crystal & symmetry & theory & remark & net spin moment [Bohr magnetons per atom] \\
\hline
spinel CdSc2Se4 & - & r2SCAN & - & 0.00 \\
sodium aurate & Cmcm, orthorhombic & r2SCAN+rVV10 & - & 0.00 \\
AsZnZr2 & P4/nmm, tetragonal & r2SCAN & the magnetic order is undecided & 0.06 \\
AgDyIn2 & I4/mmm, tetragonal & r2SCAN & 4f moments left out & 0.00 \\
LiN & Immm, orthorhombic & MS2 & - & 0.00 \\
Ge2O6Ti & P42/mnm, tetragonal & HSE06 & - & 0.00 \\
AgInMg2Se4 & I-42m, tetragonal & r2SCAN+rVV10 & - & 0.00 \\
BrF3RbSb & P-1, triclinic & HSE06+D3 & - & 0.00 \\
Rb2Cd2Si2O7 & C2/c & r2SCAN+rVV10 & - & 0.00 \\
IrO4Sc & P2/c, monoclinic & r2SCAN & - & 0.00 \\
CdGe3La2 & Fmmm, orthorhombic & r2SCAN & - & 0.00 \\
Bi2GeO5 & Pnma & r2SCAN+rVV10 & - & 0.00 \\
Cd2Li2O3 & R-3m, rhombohedral & r2SCAN & - & 0.00 \\
D022 vanadium trialuminide & - & r2SCAN & - & 0.00 \\
Mg3O4Sc & Cmmm, orthorhombic & r2SCAN & - & 0.00 \\
MgMn2Sb2 & P-3m1, trigonal & r2SCAN & - & 0.00 \\
Cu2HgS4Si & I-42m, tetragonal & r2SCAN & - & 0.00 \\
lanthanum oxysulphate & C2/c, monoclinic & r2SCAN & - & 0.00 \\
AlInO3 & P63/mmc, hexagonal & r2SCAN+rVV10 & - & 0.00 \\
Ge3Mn2O8 & C2/m, monoclinic & r2SCAN+U & - & 0.00 \\
Mn3Co4Sn & I4/mmm & r2SCAN & - & 1.64 \\
B3Co2Ta & Pnma, orthorhombic & r2SCAN & - & 0.29 \\
CrB-type PtZr & - & optB86b-vdW & - & 0.00 \\
In5IrSr & P4/mmm, tetragonal & r2SCAN & - & 0.00 \\
CdMgTe4Zn2 & I-42m, tetragonal & r2SCAN & - & 0.00 \\
β-Al2Ca3N4 & - & r2SCAN & - & 0.00 \\
vanadium(II) sulfide & P63/mmc, hexagonal & r2SCAN & - & 0.00 \\
Cs2HfTe3 & C2/c & r2SCAN & - & 0.00 \\
Al3Pd2Y & P6/mmm, hexagonal & r2SCAN & - & 0.00 \\
AgBaP & P63/mmc, hexagonal & r2SCAN+rVV10 & - & 0.00 \\
chalcopyrite silver indium disulfide & - & r2SCAN & - & 0.00 \\
Ba2Zn2Sb2O & P63/mmc & r2SCAN & - & 0.00 \\